| Compound | System | Theory | Remark | Result |
|---|---|---|---|---|
| the reaction CHNH2* → CNH2* + H* on Si-terminated NiSi2(111) | - | RPBE//rev-vdW-DF2 | - | activation barrier from the adsorbed reactant 1.58 eV |
| reaction Me-amd* → CH3NC(CH2)NCH3* + H* on Si-terminated MnP-type RhSi(011) (axes b < a < c) | Me-amd: N,N'-dimethylacetamidinate | RPBE//rev-vdW-DF2 | - | activation barrier from the adsorbed reactant 1.53 eV |
| the reaction AlFI* → AlF* + I* on Al/Ir-terminated IrAl(110) | - | optB88-vdW//rev-vdW-DF2 | the same calculation in rev-vdW-DF2 missed its lab check; DFT didn't follow the whole path | activation barrier from the adsorbed reactant 0.17 eV |
| reaction Al(CH3)3* → Al(CH3)2* + CH3* on Al/Ni-terminated NiAl(110) precovered with 3.2 CH2CHCH2 per nm² | surface cell area 0.94 nm² | rev-vdW-DF2 | this method missed its lab check on clean surfaces' barriers; the saddle has no imaginary mode on a rigid slab | activation barrier from the adsorbed reactant 0.31 eV; energy of the transition state relative to the gas-phase reactant -0.31 eV |
| the reaction Ti(NH3)I* → Ti(NH2)I* + H* on N/Ti-terminated TiN(100) | - | rev-vdW-DF2 | this method missed its lab check | activation barrier from the adsorbed reactant 0.42 eV |
| the reaction AlCl3F* → AlCl3* + F* on Al-terminated RuAl(100) | - | optB88-vdW//rev-vdW-DF2 | the same calculation in rev-vdW-DF2 missed its lab check | activation barrier from the adsorbed reactant 0.65 eV |
| reaction acac* → CH3C(CH)O* + CH3CO* on Si-terminated CoSi2(111) | acac: acetylacetonate | r2SCAN+rVV10//rev-vdW-DF2 | the same calculation in rev-vdW-DF2 missed its lab check | activation barrier from the adsorbed reactant 0.60 eV |
| the reaction CH2CHCHCH* → CH2CHCCH* + H* on Ru(10-15) | - | RPBE//rev-vdW-DF2 | - | activation barrier from the adsorbed reactant 0.36 eV |
| the reaction AlI* → Al* + I* on Mo(110) | - | optB88-vdW//rev-vdW-DF2 | the same calculation in rev-vdW-DF2 missed its lab check | activation barrier from the adsorbed reactant 0.00 eV; energy of the transition state relative to the gas-phase reactant -3.07 eV |
| *CH2OH → *HCHO + *H over Rh(211) | - | RPBE//rev-vdW-DF2 | - | activation barrier from the adsorbed reactant 0.68 eV |
| (CH3)2NNH2(a) → N(CH3)2(a) + NH2(a) on fluorine-precovered iridium (111) at 9.7 F nm⁻² | surface cell area 1.03 nm² | rev-vdW-DF2 | this method missed its lab check on clean surfaces' barriers; the barrier may be too low, as DFT didn't follow the whole path | activation barrier from the adsorbed reactant 0.83 eV; reverse activation barrier from the separately adsorbed products 1.25 eV; energy of the transition state less that on the clean surface, both relative to the gas -1.34 eV |
| the reaction Al(acac)* → Al* + acac* on Cu(111) | acac: acetylacetonate | rev-vdW-DF2 | this method missed its lab check | activation barrier from the adsorbed reactant 2.34 eV |
| the reaction CH2NH* → CH2N* + H* on Hf/N-terminated HfN(100) | - | optB88-vdW//rev-vdW-DF2 | the same calculation in rev-vdW-DF2 missed its lab check; the program warned about an electronic state | activation barrier from the adsorbed reactant 1.54 eV; energy of the transition state relative to the gas-phase reactant -0.60 eV |
| the reaction Ta((CH3)3CNH)(NH)* → Ta(NH)* + (CH3)3CNH* on N-terminated ε-TaN(10-11) | - | RPBE//rev-vdW-DF2 | - | activation barrier from the adsorbed reactant 0.87 eV |
| surface dissociation step CH3CH2CH2CH2* + * → CH3CH2CH2CH* + H* on Co/Si-terminated CoSi(100) | - | rev-vdW-DF2 | this method missed its lab check | activation barrier from the adsorbed reactant 0.53 eV |
| dissociation of adsorbed SiF2I into SiFI* and F* on Si-terminated NbSi2(10-12) | - | r2SCAN+rVV10//rev-vdW-DF2 | the same calculation in rev-vdW-DF2 missed its lab check | activation barrier from the adsorbed reactant 0.65 eV |